RPA, on RPBE's structures run on Bi4NiRh (space group No. 8), (100) slab finished: OH adsorption energy (RPA) = 0.61 eV, ΔE_O* (RPA) = 1.66 eV, atomic oxygen adsorption energy minus OH adsorption energy within the random-phase approximation (RPA) = 1.05 eV
RPA, on RPBE's structures run on Ru2Pd (space group P-3m1), (0001) surface, sites: 1 finished: OH adsorption energy (RPA) = 0.66 eV
RPA, on RPBE's structures run on kotulskite (PdTe), (10-10) slab finished: OH adsorption energy (RPA) = 1.11 eV
RPA, on RPBE's structures run on Ag3InZn (space group No. 2), (010) slab (remark: relaxed again to a volume 9% larger than its try's) finished: OH adsorption energy (RPA) = 0.02 eV
RPA, on RPBE's structures run on PdTeSe (space group P3m1), (0001) surface finished: OH adsorption energy (RPA) = 1.02 eV, ΔE_O* (RPA) = 1.93 eV, atomic oxygen adsorption energy minus OH adsorption energy within the random-phase approximation (RPA) = 0.91 eV
RPA, on RPBE's structures run on AuHgPd2 (space group No. 123), (111) slab, sites: 1 finished: OH adsorption energy (RPA) = 0.80 eV
RPA, on RPBE's structures run on AgPd (space group No. 166), (0001) slab, sites: 1 finished: OH adsorption energy (RPA) = 0.63 eV
RPA, on RPBE's structures run on As3Cu2ScZr (space group No. 160), (0001) slab, sites: 2 finished: OH adsorption energy (RPA) = 1.13 eV